First-principles data

compound	system	theory	remark	result
dried amorphous SiO2, with strained, exposed Si and 1.4 free OH per nm²	reaction O-H* + Hf(NMe2)4 → O-Hf(NMe2)3* + HNMe2 (Hf(NMe2)4 = tetrakis(dimethylamido)hafnium) at a full inhibitor layer of butanethiol (bound by BuSH → C4H9S* + H*; 0.7 per nm²), 1.45 nm² cell, gas at 10 Pa	transition-state theory on optB88-vdW//r2SCAN+rVV10	not checked against measurements; from a constrained structure, not a true saddle; one patch of a glass that a learned potential made; the slab has a lower form; with estimated vibrations	log10 of the net rate per site in s⁻¹, ignoring competing reactions (150 °C) 1.7; log10 of the net rate per site in s⁻¹, ignoring competing reactions (250 °C) 3.1; log10 of the net rate per site in s⁻¹, ignoring competing reactions (350 °C) 1.5
amorphous Si$_{3}$N$_{4}$ film surface with NH$_{2}$ and NH site densities of 4.3 and 4.3 nm⁻², respectively	reaction CHO2* + H* → H2 + CO2* at a full inhibitor layer of HCOOH (bound by HCOOH + NH2* → CHO2* + NH3; 4.3 per nm²), surface cell area 1.16 nm²	transition-state theory on optB88-vdW//r2SCAN+rVV10	r2SCAN+rVV10 missed its lab check on layers' densities and losses; its edge-sharing tetrahedra may be unusually reactive; one patch of a glass that a learned potential made; the loss may only thin the layer; the slab has a lower form	log10 of the net rate per site in s⁻¹, ignoring competing reactions (150 °C) -25.7; log10 of the net rate per site in s⁻¹, ignoring competing reactions (250 °C) -18.2; log10 of the net rate per site in s⁻¹, ignoring competing reactions (350 °C) -13.1; log10 of the net rate per site in s⁻¹, ignoring competing reactions (450 °C) -9.4